Al$_4$CuIr$_2$ (R$\bar{3}$m) was studied in PET-OMAD-S (machine-learned potential), where its K$_0$ equals 157 GPa.